Computed values

[DFT (r2SCAN)] L12 Pd3Lu: ratio of the second-greatest to the greatest of the three principal plasma energies = 1, share of sunlight that a flat surface absorbs = 51 %, transmittance of daylight through a film 10 nm thick = 24 %, plasmonic quality −ε1/ε2 at 633 nm = 0.00, reflectance at 633 nm = 40 %, contrast of the reflectance between polarisations at 633 nm = 0 points